| crystal | space group | system | functional | surface energy [J/m²] |
|---|---|---|---|---|
| Rb₄P₂S₆·6H₂O | P2₁/c | (100) surface plane, outermost layer half a plane of H, subsurface H, O, H, O, H, half a plane of H and Rb | r²SCAN | 0.20 |
| ZrCuSiAs-type LaZnAsO | P4/nmm | (101) surface, ending in As over ZnO | r²SCAN | 0.85 |